{"compound": "AsGa₇N₂P₄", "space_group": "No. 160", "method": "DFT (r2SCAN)", "lattice constant a [Å]": 3.703, "lattice constant c [Å]": 63.57, "density [g/cm³]": 4.718, "mean distance to the nearest neighbour [Å]": 2.195}
{"compound": "Ga₂Ir", "space_group": "No. 225", "method": "DFT (LDA)", "lowest optical phonon at the zone centre (negative if imaginary) [cm⁻¹]": 177.1}